gallium zinc oxide (amorphous, 1 Ga per 2 Zn), O atom (bonded to 2 Ga and 1 Zn; 3.06 Å from the defect) at an O vacancy (charge 0; the missing O was bonded to 1 Ga and 3 Zn; nearest metals Zn at 1.5 Å, Ga at 1.7 Å, Zn at 2.2 Å, Zn at 2.2 Å and Zn at 3.3 Å) | LAK on r2SCAN geometries (remark: such values missed their lab check; a learned potential made the glass) | ¹⁷O QCC (C_Q): 3.60 MHz
hydroxylated monoclinic HfO2(-111), with 2.3 terminal OH and 2.3 bridging OH per nm², reaction O-H* + (O)2Hf(NMe2)2* → (O)3Hf(NMe2)* + HNMe2 (later ligand exchange; following O-H* + Hf(NMe2)4 → O-Hf(NMe2)3* + HNMe2 and then O-H* + O-Hf(NMe2)3* → (O)2Hf(NMe2)2* + HNMe2; the grafted Hf is bonded to four O of the surface), 1.31 nm² cell | HSE06-D3(BJ)//r2SCAN+rVV10 (remark: r2SCAN+rVV10 missed its lab check on barriers; may be largely strain; the path ends above the lowest product, and the step's own rise may be far lower) | energetic span of the reaction path, desorption included (largest rise from any state to a later one): 1.99 eV
hydroxylated α-cristobalite SiO₂(101) (single silanols, 4.9 OH/nm²), band of the Si-O stretch of OH bonded to Si (mixed with the motion of the slab's own bonds; the higher in wavenumber of 2 such; one mode per cell) at the reacting site before the step O-HfI3* + H2O → O-HfI2(OH)* + HI (earlier: HfI4 binds at O-H and loses I as HI), A_cell = 1.6 nm² | r2SCAN+rVV10 (remark: such values missed their lab check in r2SCAN+rVV10) | ω_harm: 987 cm-1 | vibrational wavenumber in the harmonic approximation with hydrogen exchanged for deuterium: 961 cm-1
Fe2 cluster on H-terminated Si(111) (one H per top Si atom), most stable structure found, including reactions with the surface | PBEsol (remark: the same calculation in r2SCAN+rVV10 missed its lab check; an atom lies within the surface; the lowest form lies wholly beneath the top layer; it reacts with the surface, and a lower structure may well be missing) | −E_form per atom of the adsorbed cluster, relative to isolated adatoms (positive = stable): 0.09 eV | E_form per atom (vs. bulk metal): 1.21 eV | mean adsorption energy per atom relative to free atoms (positive = exothermic): 4.44 eV
splitting of surface-bound HI into hydrogen and iodine adatoms on the (0001) face of ruthenium already carrying 2.9 PF₃ per square nanometer, lateral cell area: 1.02 nm² | RPBE//rev-vdW-DF2 (remark: any barrier to entering the layer is left out; the saddle is mainly another motion than the bond's breaking) | energy of the activated complex relative to the reactant in the gas phase: -0.12 eV
Rh(CH₃C(O)CHC(CH₂)O)(acac)2(ads) → Rh(acac)2(ads) + CH₃C(O)CHC(CH₂)O(ads) on Rh(100), acac: acetylacetonate | optB88-vdW//rev-vdW-DF2 (remark: this method puts whole depositions too far uphill) | energy of reaction with all species adsorbed separately: -0.15 eV
single Mg adatom on θ-TaN(0001), with a full layer of NH in the places of the next N | transition-state theory on rev-vdW-DF2 (remark: the same calculation in r2SCAN+rVV10 missed its lab check on barriers; an idealized termination) | jump rate per path along the easiest diffusion direction at 25 °C: 250 s⁻¹ | jump rate per path along the easiest diffusion direction at 100 °C: 33000 s⁻¹ | jump rate per path along the easiest diffusion direction at 250 °C: 8.7e+06 s⁻¹ | jump rate per path along the easiest diffusion direction at 400 °C: 1.9e+08 s⁻¹
alpha-Al₂O₃, Os replacing Al, charge 0, spin 1/2, about C3 symmetry, nucleus: O with 4 Al at 1.84 to 1.99 Å, 4.39 Å from the atom with the most spin, mean of 3 alike | r2SCAN on HSE06 geometries (remark: in a test radical the isotropic part was over 25% off the all-electron value) | isotropic ¹⁷O hyperfine constant A_iso: -1.83 MHz | anisotropic ¹⁷O hyperfine coupling constant b (A∥ = a + 2b): -0.41 MHz